Computed values

the reaction Rh(hfac)(CO)2* → Rh(CO)2* + hfac* on Rh(211) precovered with 5.6 Al per nm² (1.78 nm² cell, hfac: hexafluoroacetylacetonate) was studied in RPBE//rev-vdW-DF2 (remark: DFT didn't follow the whole path), where its transition-state energy relative to the gas-phase reactant equals -0.62 eV.

Within r²SCAN+rVV10//rev-vdW-DF2, the reaction RuCl2(CO)3* → RuCl(CO)3* + Cl* on Ru(0001) precovered with 7.9 NH per nm² (1.02 nm² cell) (remark: the same calculation in rev-vdW-DF2 missed its lab check on clean surfaces' barriers; the barrier may be too high, as the path starts above the reactants' lowest state; the layer rearranges into a higher form than its reference, and a lower one may exist) is found to have a transition-state energy relative to the gas-phase reactant of -3.29 eV and an E_TS(covered) − E_TS(clean), both relative to the gas phase of 2.06 eV.

the reaction Al(CH3)3* → Al(CH3)2* + CH3* on Mo(110) precovered with 6.2 O per nm² (1.12 nm² cell) was studied in RPBE//rev-vdW-DF2, where its transition-state energy relative to the gas-phase reactant equals 0.15 eV.

the reaction CH3CH2OH* → CH2CH2OH* + H* on Ir(111) precovered with 2.9 PF3 per nm² (1.03 nm² cell) was studied in RPBE//rev-vdW-DF2 (remark: any barrier to entering the layer is left out), where its transition-state energy relative to the gas-phase reactant equals 1.04 eV.